First-principles data

formula, case, method, remark, mean d_N-Si at the adsorbate-surface interface [Å], mean net Bader charge of the largest adsorbed fragment per molecule [e], change in surface dipole moment per simulation cell from the uninhibited surface (positive when its positive end faces outward) [e Å]
a-Si₃N₄ with 4.3 NH₂/nm² and 4.3 NH/nm², "full inhibitor layer of imidazole (bound by imidazole → C3H3N2* + H*, opening a bond of the surface), inhibitor coverage 1.7 nm⁻² (molecules), 1.16 nm² cell", r²SCAN+rVV10, one more molecule would fit; one patch of a glass that a learned potential made; sensitive to the site; the slab has a lower form; this layer may not form, 1.77, -0.84, -0.77
"Si(100)-(2×1), with one H on each dimer atom", "inhibitor layer of aniline (bound by aniline → C6H6N* + H*, opening a bond of the surface), 1.18 nm² cell, 0.8 molecules per nm²", r²SCAN+rVV10, this layer may not form, 1.74, -0.79, 0.04
"methylated amorphous SiO2 (a model of SiOCH), with 2.8 Si-CH3 and 1.4 OH per nm²", "inhibitor layer of aniline (bound by aniline → C6H6N* + H*, opening a bond of the surface), 1.45 nm² cell, 0.7 molecules per nm²", r²SCAN+rVV10, one patch of a glass that a learned potential made; sensitive to the site; the slab may have a lower form; this layer may not form, 1.72, -0.80, 0.11